DFT results

Formula; Case; Theory; Remark; Fermi contact term for ⁶⁹Ga [MHz]; ⁶⁹Ga anisotropic hyperfine parameter b (A∥ = a + 2b) [MHz]
gallium nitride; Fe(Ga)–V(Ga) center, charge -3, spin 5/2, about C1 symmetry, nucleus: Ga with 4 N at 1.86 to 1.98 Å, 3.13 Å from the atom with the most spin; r²SCAN on HSE06 geometries; "the isotropic part lacks core polarization; in a test radical the isotropic part was over 25% off the all-electron value"; 21.1; 1.71